Simulation summary

When FeCo₄ [I4/m] is calculated with PBEsol+DMFT at 600 K with a fixed double counting, paramagnetic, the paramagnet's gap by DMFT is 0.0 eV, the largest instantaneous local moment along one axis by DMFT is 2.61 μB and the paramagnet's largest lasting local moment along one axis by DMFT is 2.27 μB. When zinc-blende CaS is calculated with HSE06, the net moment is 0.00 μB per atom. When Be₃(PO₄)₂·2H₂O [C2/c] is calculated with r2SCAN+rVV10, the energy of formation is -2.24 eV per atom. When alpha-BiFeO₃ is calculated with r2SCAN+U, the shear modulus is 45 GPa and the Young's modulus is 118 GPa. We ran r2SCAN on Y₃Ru₂Cd [P4/mmm] and found that its density is 7.38 g/cm³, its energy above competing phases is -6 meV/atom and its states at Fermi level is 0.61 per eV per atom. We ran rev-vdW-DF2 on Pd2S3 [Pmmn] and found that its energy of formation is -0.28 eV per atom. When Fe₂Co₃Ga [P3̄m1] is calculated with r2SCAN, the net moment is 1.67 μB per atom. We ran the RPA on formation and cohesion (on r2SCAN's orbitals) on CrNi₄ [I4/m] and found that its cohesive energy by the RPA is 4.10 eV per atom and its formation energy by the RPA is 0.03 eV per atom. When Ti₃MoRh [I4mm] is calculated with r2SCAN, the bulk modulus is 166 GPa. When the half-Heusler NbCoSn (210) surface (ISPIN = 1) is calculated with r2SCAN, the surface energy is 2.47 J/m². When the Co₄ZnSi₃ (21̄1̄3) surface [R3] is calculated with r2SCAN, the surface energy is 2.06 J/m². When SnVO4 [Cmmm] is calculated with spin-polarised G0W0@HSE06, the margin from the conduction edge up to the lowest empty d level by G0W0 from HSE06 is 0.00 eV. We ran r2SCAN on Cu3Be [P4/mmm] and found that its energy of formation is -0.05 eV per atom. We ran r2SCAN on Zr2TiN2 [C2/m] and found that its volume is 13.5 Å³ per atom. When Th₃OsC₃ [P4/mmm] is calculated with r2SCAN, the density is 11.64 g/cm³, the energy above competing phases is 60 meV/atom, the cohesive energy is 7.30 eV/atom and the states at Fermi level is 0.56 per eV per atom. We ran r2SCAN on ScCoSi [Pnma] and found that its density is 5.04 g/cm³, its energy above competing phases is -58 meV/atom, its cohesive energy is 5.26 eV/atom and its states at Fermi level is 0.33 per eV per atom.